Calculated properties

DFT (r2SCAN) gives La3YO6 (space group Ia-3, cubic) a shear modulus G of 46 GPa and a Young's modulus E of 123 GPa.

DFT (r2SCAN) predicts that LaCu2ZnGa (space group P4/nmm, tetragonal) (NSP calculation) has a calculated energy band gap of 0.00 eV.

DFT (r2SCAN) predicts that Na3Nd5Se8 (space group R-3m) has a shear modulus G of 31.8 GPa and a Young's modulus E of 79 GPa.

DFT (r2SCAN) gives Hf2NiP (space group P2_1/m, monoclinic) a formation energy of -1.04 eV atom⁻¹.